Computed values

ethyl-to-ethylene step CpRu(CO)2Et* → CpRu(CO)2(C2H4)* + H* on Ru(101̄5) with a precoverage of 8.9 NH per square nanometre, slab cell with a surface area of 1.69 nm² by harmonic transition-state theory on RPBE//rev-vdW-DF2 (remark: may be too fast, as any rise to the separated fragments isn't counted; the reactant is unbound in this method, so this means little) => log10 kf(200 °C) in s⁻¹ 3.7, log10 kf(300 °C) in s⁻¹ 5.2, log10 kf(400 °C) in s⁻¹ 6.3
quartz (silicon(IV) oxide) (No. 154), Ge(Si)-Hf(Si) complex, charge -1, spin 1/2, about C1 symmetry, nucleus: O with 1 Si at 1.59 Å and 1 Ge at 1.83 Å, 1.83 Å from the atom with the most spin by PBEsol on HSE06 geometries (remark: a lower, rearranged state exists) => a_iso(¹⁷O) -131 MHz, electron–nuclear dipolar coupling constant T for ¹⁷O (A∥ = A_iso + 2T) -19.9 MHz, eQV_zz/h at the ¹⁷O nucleus -4.43 MHz, net unpaired spin inside the atomic Voronoi polyhedron 0.134 electrons
Al(CH3CH(CH2)CH3)2I adsorbed on Al/Cu-terminated θ-CuAl2(101) by r2SCAN+rVV10//rev-vdW-DF2 (remark: the same calculation in rev-vdW-DF2 missed its lab check; some starts fell apart, so it may be short-lived) => adsorption energy E_ads (negative = bound) -1.70 eV, formation energy relative to Al(s), CH₄(g), HI(g) and H₂(g) 3.01 eV
near-interface C_Si defect in SiO₂/4H-SiC(112̄0), distance to interface 2 = 0.6 Å, in a-SiO₂, nearest neighbors 1 × C, 3 × O by HSE (remark: one site in one model; this method missed its lab check; includes rebonding) => ΔQ (+2/0) 6.7 amu^½ Å
a-InGaZnO (In:Ga:Zn = 3:2:1), O atom (bonded to 2 In, 1 Ga and 1 Zn at 1.83 to 2.37 Å), quenched sample no. 8, free of defects by r2SCAN with semicore states (remark: such values missed their lab check; a learned potential made the glass) => ¹⁷O C_Q 3.52 MHz
pristine (001) facet of monoclinic-phase ZrO₂, ordered monolayer of the sulfonic acid C18H38O3S (R-SO3H → RSO3* + H*, R = octadecyl, H* on a surface anion) by r2SCAN+rVV10 on rev-vdW-DF2 geometries (remark: this kind of calculation missed its lab check; at one density or more, includes a rearrangement of the surface) => molecular surface concentration (2.48 or 3.73, whichever has the lower energy per molecule) 3.73 molecules/nm²
Hf in place of one Si atom 0.7 Å below the Si/Ti-terminated TiSi(210) surface, axes b < c < a by BEEF-vdW on rescaled rev-vdW-DF2 geometries (remark: the same calculation in rev-vdW-DF2 missed its lab check on pure metals) => E_sub (Hf replacing Si, solid Hf and Si as references) 2.88 eV, segregation energy relative to the equivalent site 5.0 Å below the surface (negative if this site is favored) -0.62 eV
Si(001)-(2×1), bare except at the reaction site, reaction GeH3* → GeH2* + H* (decomposition of an adsorbed fragment; the group's H moves to a surface Si atom that is three or more bonds from its site) at the two atoms of one dimer (Si-GeH3 and Ge-H), in-plane supercell area 2.36 nm² by r2SCAN+rVV10 (remark: a bare dimer is flat rather than buckled in some state; a structure isn't fully relaxed) => TS distance between the H and Si atoms that become bonded 1.70 Å, TS bond length of the Ge–H bond that is cleaved 1.94 Å, νi(TS), lower bound 826 cm⁻¹